First-principles data

When B at the Σ11 (113)[1-10] symmetric tilt grain boundary in fcc Ir (substituting on the most compressed Ir site, one solute atom per 0.86 nm²) is calculated with r²SCAN (remark: this method missed its lab check; the solute relaxes over 1 Å off that site), the solute segregation energy, referenced to an interstitial site in bulk Ir (negative values favour segregation) is 0.52 eV.